DFT results

Calculations on the aqueous oxidation of the Si-Si bond of Si(SiH3)3-SiH3 (a cluster model of silicon) by ClO⁻ (3 further explicit waters, etchant at 1 mol/L, multistep oxidation) with LC-ωPBE-D3(BJ)/SMD//B3LYP-D4 (remark: this method missed its lab check) yield a Gibbs energy of the reactant complex relative to the separated reactants (25 °C) of 44.7 kJ/mol, a Gibbs energy of the intermediate relative to the separated reactants (with the bond whole, 25 °C) of 48.9 kJ/mol, a Gibbs energy of the second transition state relative to the separated reactants (Si-O forms, Si-Si breaks and O-Cl breaks, 25 °C) of 74.1 kJ/mol and a Gibbs energy of the product complex relative to the separated reactants (25 °C) of -420.8 kJ/mol.
Calculations on Mg on B's site next to N on B's site in h-BN (P63/mmc) (at the measured lattice, charge +2, spin 1/2, about C1 symmetry, nucleus: N with 3 B at 1.44 to 1.46 Å, 2.41 Å from the atom with the most spin) with HSE06 yield an isotropic ¹⁴N hyperfine coupling a of 7.35 MHz, an axial ¹⁴N hyperfine coupling b (A∥ = a + 2b) of 2.84 MHz, a quadrupole coupling eQVzz/h of ¹⁴N of 0.31 MHz, a field-gradient asymmetry η of 0.67, a net spin on the atom (in its Voronoi cell) of 0.047 electrons and a net s spin on the atom (in its PAW sphere) of 0.003 electrons.
With ωB97M-V//ωB97X-D3(BJ), we obtain for gaseous CoBr(CO)3 (name: bromotricarbonylcobalt) (remark: not checked against measurements; unsure, as CCSD(T) disagrees; a ground state's spin is unsure) an adiabatic electron affinity of 1.77 eV.
Calculations on a Ga atom (bonded to 4 O at 1.82 to 1.89 Å) (the 2nd highest in coupling of 4 such) in amorphous Ga2O3 (a-Ga2O3) (undefected host, quenched structure no. 8) with r²SCAN with semicore states (remark: such values missed their lab check; a learned potential made the glass; the sign means little, as η is near 1) yield a quadrupole coupling C_Q of ⁷¹Ga of -19.9 MHz.
Calculations on V_O near the a-ZrO2/a-SiO2 interface (3-coordinated site (all Zr) in amorphous ZrO2, 1.3 Å away from interface 2) with r²SCAN (remark: one site in one model; the defect moves or rebonds away from this site; a nearby site is lower; a lower state of another sort isn't counted; a lower structure may be missing; the same calculation in HSE06 missed its lab check) yield an effective correlation energy U (charge +1) of 0.14 eV.
Calculations on heavily zinc-doped 4H-SiC (P6_3mc) with 1.56% silicon-site substitution (7.6×10²⁰ cm⁻³) (periodically repeated neutral dopants, h site coordinated by 4 C, r2SCAN lattice constants of the pristine host, site symmetry 3m, no SOC) with LAK on r²SCAN geometries (remark: not checked against measurements; another form is close in energy, and other methods may prefer it; the valence band edge is ill-defined) yield a calculated mean energy of the minority-spin impurity band in the gap (above the valence band edge) of 0.34 eV, a calculated bottom of the minority-spin impurity band in the gap (above the valence band edge) of 0.11 eV, a calculated top of the minority-spin impurity band in the gap (above the valence band edge) of 0.59 eV, a filling of the minority-spin impurity band in the gap of 33 %, a share on Zn of the minority-spin impurity band in the gap of 17 % and a share on Zn's neighbors of the minority-spin impurity band in the gap of 38 %.
Calculations on InAlP2 (P-4m2) with S on 6.25% of the P sites (1.4×10²¹ cm⁻³) (ordered alloy, periodic array of neutral dopants, at the undoped r2SCAN lattice, no spin-orbit coupling) with HSE06 on r²SCAN geometries (remark: this method missed its lab check) yield a calculated change in the band gap (undoped host with as many electrons in jellium) of -0.070 eV.
With r²SCAN+rVV10, we obtain for ZnO:S (wurtzite, 8.33% of anion sites substituted) (no applied stress or strain, modeled with a Zn48O44S4 cell) (remark: this method missed its lab check) an optical permittivity perpendicular to c of 4.50 and an optical permittivity along c of 4.65.